Calculations on ordered W0.25Mo0.75 [Immm, orthorhombic] with PBE yield a theoretical electronic band gap of 0.0 eV. Calculations on Ge3Sn2SiN8 [Pm, monoclinic] with PBEsol yield a theoretical largest eigenvalue gap in the neighborhood of the Fermi level of 1.430 eV and a theoretical energy gap between occupied and unoccupied states of 1.430 eV. Calculations on SrCuSb [P63/mmc, hexagonal] with PBEsol yield an average DOS within approximately ±0.4 eV of the Fermi level of 0.256 states/eV per atom. With PBEsol, we obtain for a neutral Ge vacancy (site 2 of 3) in Ge7Si [R3] (32-atom cell, Si-rich) (remark: doubtful: it includes the strain energy of another functional's geometry) a formation energy E_f of 0.8 eV.